{"compound": "RbAuH", "space_group": "Cmmm", "method": "r2SCAN+rVV10 shifted to the HSE06 gap", "calculated onset energy in excess of the band gap Eg [eV]": 0.85, "direct optical absorption onset E_onset at 10 μm⁻¹ [eV]": 2.83, "direct absorption coefficient at 589 nm [per μm]": 2.6, "theoretical maximum power conversion efficiency of a 0.5 μm thick solar cell from direct absorption [%]": 10.7}
{"compound": "Nb3Ni4As4", "space_group": "Pm", "method": "r2SCAN", "volume [Å3/atom]": 14.9}